DFT results

Task: estimate the r2SCAN result for interstitial S in Ni3Si (space group Pm-3m) (under 1 bar each of H2S and H2, if no compound forms) (remark: not checked against measurements; the small cell strains the interstitial, raising its energy).
Answer: log10 of the solubility in S atoms per host atom (100 °C) -61.7, log10 of the solubility in S atoms per host atom (400 °C) -35.2 and log10 of the solubility in S atoms per host atom (800 °C) -22.8